r2SCAN meta-GGA run on Al19Co6Pr2 (C2/m) finished: ρλ figure of merit along the worst transport axis = 98.7 ×10⁻¹⁶ Ω m²
r2SCAN+U+rVV10 run on BiCl6MnTl (P-31c) finished: E_hull = 29 meV per atom, density = 4.17 g/cc, ΔH_f (incl. SOC) = -1.237 eV/atom
r2SCAN meta-GGA run on Hg2K3 (Immm) finished: ε_2 at 3 eV excluding the intraband (Drude) term = 0.99, ε_2 at 5 eV excluding the intraband (Drude) term = 2.0
r2SCAN meta-GGA run on SbZr2 (I4/mmm) finished: stiffness coefficient c11 = 146 GPa, stiffness coefficient c12 = 104 GPa, stiffness coefficient c13 = 82.3 GPa, stiffness coefficient c33 = 195 GPa, stiffness coefficient c44 = 23.0 GPa, stiffness coefficient c66 = 84.1 GPa
r2SCAN meta-GGA run on M-DyO4Ta finished: conduction-band effective mass at 5° from the c axis = 1.1 m0, CB effective mass m_e* at 5° from the a* direction = 1.8 m0, m_e* along b = 2.1 m0
r2SCAN meta-GGA run on CaLa2Cu4Si4 (Immm) finished: shear modulus G = 52.1 GPa, Young's modulus (Y) = 132 GPa, Poisson ratio = 0.26, density = 5.43 g/cc, inverse volume compressibility = 91.4 GPa, universal anisotropy index (5G_V/G_R + K_V/K_R − 6) = 0.09
r2SCAN meta-GGA run on Ga4Pd3TiY2 (P-4m2) finished: σ_abs/V for a small spherical nanoparticle in water at λ = 400–700 nm = 24 μm²/μm³, σ_abs/V for a small spherical nanoparticle in water at λ = 700–1350 nm = 4.5 μm²/μm³
r2SCAN+rVV10 run on BiLa4Se2Te (P2/m) finished: formation energy per atom = -1.92 eV/atom
r2SCAN meta-GGA run on B2Co2Mg (Fddd) finished: ε′(633 nm) = -1.1, ε_2 at 633 nm = 16
r2SCAN+rVV10 run on Bi5Mg7 (C2/m) finished: color coordinate L* = 72, CIELAB a* = -1, CIELAB b* = -7, CIELAB chroma C* = 7
r2SCAN+U run on Na2CoO3 (C2/m) finished: number of 3d electrons per cobalt atom in filled states = 6.9, occupied Co 3d band center relative to the valence band maximum = -3.33 eV, number of 2p electrons per oxygen atom in filled states = 5.0, occupied O 2p band center relative to the valence band maximum = -2.47 eV
r2SCAN meta-GGA run on O12Rb2RhTe3 (R-3m) finished: maximum integrated spin magnetization within an atomic sphere = 0.50 μ_B